Computed values

Crystal  Space group  Case  Method  Softest optical mode frequency at q = 0 (negative if unstable) [cm-1]
Cd2SSe  I41/amd  -0.75% biaxial strain in the (001) plane  DFT (r2SCAN)  52.38